Calculated properties

formula; case; method; remark; result
hydroxylated α-phase Al₂O₃(0001) with 15.3 bridging OH per nm², after adsorbing 4.4 HCl per nm²; surface unit cell of 1.37 nm²; r2SCAN+rVV10; from a provisional projection; "mean H-Cl ICOHP (added H bonded to 1 Cl) -6.82 eV; mean H-Cl bond order ICOBI (added H bonded to 1 Cl) 0.74"
the reaction CH3OH* → CH2OH* + H* on Si-terminated Mo3Si(110); -; rev-vdW-DF2; not checked against measurements; reaction energy (each species adsorbed separately) 0.35 eV
gas-phase dissociative electron attachment e⁻ + Hnacnac → CH3NHCCHC(CH3)NCH3⁻ + CH3; parent molecule: N,N'-dimethyl-2,4-pentanediimine (enamine); r2SCAN-D4//ωB97X-D3(BJ); not checked against measurements; thermochemical threshold energy at 0 K 2.83 eV
isolated neutral In–Hf atom pair; lowest-energy electronic solution found, head-on encounter, energy as ECM; scalar-relativistic PBE0; not checked against measurements; "distance of closest approach (at 300 eV) 0.970 Å; distance of closest approach (at 1000 eV) 0.731 Å; distance of closest approach (at 3000 eV) 0.538 Å"